- MnFe2Nb2O8 (manganese iron niobium oxide) (space group C2/c): PBE+U formation energy from the elements -2.45 eV per atom
- ordered MoS0.5Se1.5 (space group P-3m1): PBE+D3(BJ) formation energy from the elements -0.75 eV per atom
- Ca3SbPO8 (space group R3m): DFT-PBEsol formation energy from the elements -2.51 eV per atom
- YPd2Si2 (yttrium palladium silicide) (space group I4/mmm): MACE-MPA-0 (machine-learned potential) formation energy from the elements -0.96 eV per atom
- SnSi3C2Ge2 (space group Amm2): SCAN (remark: doubtful: it includes the strain energy of another functional's geometry) formation energy from the elements 0.42 eV per atom
- Ga2NCl (space group P-6m2): rVV10 formation energy from the elements -0.40 eV per atom
- SrMnO3 (space group C2221): LAK (remark: not the ground state; doubtful: it includes the strain energy of another functional's geometry) formation energy from the elements -2.62 eV per atom
- 4H-SiC, initial structure: P63mc, variant 2: DFT-PBE (remark: doubtful: it includes the strain energy of another functional's geometry) formation energy from the elements -0.25 eV per atom [measured: formation enthalpy = -66.6 kJ/mol, or -0.345 eV/atom (4H)]
- Ag5CuSb2 (silver copper antimonide) (space group Pm): DFT-PBEsol formation energy from the elements 0.05 eV per atom
- Pt2WGa (space group Fm-3m): WC formation energy from the elements 0.00 eV per atom
- GeGa2S4 (space group I-4m2): DFT-PBEsol formation energy from the elements -0.40 eV per atom
- Mn4Co11Si5 (manganese cobalt silicide) (space group R-3m): DFT-PBE formation energy from the elements -0.41 eV per atom
- YScInN3 (yttrium scandium indium nitride) (space group Cm): DFT-PBEsol formation energy from the elements -1.24 eV per atom
- Ba2TiPbO6 (barium titanium lead oxide) (space group Amm2): DFT-PBEsol formation energy from the elements -2.51 eV per atom
- intermetallic Fe2CoMn (space group Imm2): PET-OMat-S (machine-learned potential) formation energy from the elements 0.04 eV per atom
- behierite (BTaO4): DFT-PBE (remark: doubtful: it includes the strain energy of another functional's geometry) formation energy from the elements -2.66 eV per atom
- Ca2LaSiP (space group P4mm): SevenNet-0 (machine-learned potential) formation energy from the elements -0.34 eV per atom
- intermetallic CdBe4Au3 (space group R3): MACE-MPA-0 (machine-learned potential) formation energy from the elements -0.02 eV per atom
- intermetallic Fe3Co2Pd (space group P4/mmm): DFT-PBE formation energy from the elements -0.04 eV per atom
- MnFeGa4O8 (manganese iron gallium oxide) (space group F-43m): DFT-PBEsol (remark: not the ground state) formation energy from the elements -1.73 eV per atom
- Hg2PBr (space group P3m1): DFT-PBE (remark: doubtful) formation energy from the elements -0.02 eV per atom
- Sr2HfZrO6 (strontium hafnium zirconium oxide) (space group I4/m): DFT-PBEsol formation energy from the elements -3.46 eV per atom
- NaCuH2O2 (space group C2): DFT-PBEsol formation energy from the elements -0.90 eV per atom
- Ta2NbSbO10 (space group Pmm2): DFT (LDA) (remark: doubtful: it includes the strain energy of another functional's geometry) formation energy from the elements -2.72 eV per atom
- In3Al3N2As4 (space group P3m1): revPBE+D3(BJ) formation energy from the elements -0.09 eV per atom
- InGaAsSb (space group P2221): PW91 (remark: doubtful: it includes the strain energy of another functional's geometry) formation energy from the elements -0.18 eV per atom
- Ti3VSi8 (titanium vanadium silicide) (space group Amm2): DFT-PBE (remark: doubtful: it includes the strain energy of another functional's geometry) formation energy from the elements -0.48 eV per atom
- Sn2Ge3Pb7 (space group P3m1): AM05 (remark: doubtful: it includes the strain energy of another functional's geometry) formation energy from the elements 0.28 eV per atom
- CuTaO3 (copper tantalum oxide) (space group R-3c): DFT-PBEsol formation energy from the elements -2.09 eV per atom
- Sr3O2Se (space group P-3m1): MACE-MPA-0+D3(BJ) (machine-learned potential) formation energy from the elements -2.57 eV per atom
- intermetallic PdNiAg2Sn4 (space group P-3m1): DFT-PBEsol formation energy from the elements -0.22 eV per atom
- MoRu2Al (space group Fm-3m): DFT (LDA) formation energy from the elements -0.30 eV per atom